GGA-PBEsol run on BaCu2S2 [I4/mmm], (100) surface, 3.9 Å film finished: specific surface energy = 0.62 J/m²